First-principles data

We ran hybrid DFT (HSE06) on BaSr2Bi2 (P-3m1) and found that its calculated band gap is 1.34 eV.

When Be2B2O5 (P21) is calculated with DD-r²SCANH, the calculated band gap is 12.24 eV.